Calculated properties

| crystal | case | theory | remark | lg(k_rev/s⁻¹), T = 400 °C | log10 of the reactive uptake coefficient at 400 °C |
|---|---|---|---|---|---|
| bare tungsten(110) | reaction MoCl5 → MoCl5* (between the inhibitors) at a full inhibitor layer of hexanethiol (bound by HexSH → C6H13S* + ½ H2; 6.1 per nm²), less one molecule per cell,, 1.48 nm² cell, gas at 10 Pa | transition-state theory on optB88-vdW//r2SCAN+rVV10 | not checked against measurements; each molecule is taken to wait as the bound ion; from a constrained structure, not a true saddle; the inhibitors move aside, over an unknown barrier; the reference layer relaxed to a lower form; the top may be a constrained point on the way into the layer; with estimated vibrations | -8.3 | -2.9 |